Calculated properties

Compound	Space group	Functional	Theoretical onset above band gap [eV]	Onset of direct absorption at 10 per μm [eV]	Efficiency of an ideal solar cell 0.5 μm thick by direct absorption [%]
PoS₂	C2/m, no. 12	r2SCAN shifted to the HSE06 gap+SOC	0.12	1.93	29.4